rutile ZnF2 [P42/mnm], at 12 GPa
functional: PBEsol
lattice constant a: 4.551 Å
lattice constant c: 3.082 Å
density: 5.377 g/cm³
mean distance to the nearest neighbour: 1.947 Å
shortest distance from F to its first shell of neighbours: 1.947 Å
longest distance from F to its first shell of neighbours: 1.998 Å
lab value: ZnF2 (tetragonal, P42/mnm) at ambient pressure: a = 4.703, c = 3.133 Å, density 4.9 g/cm³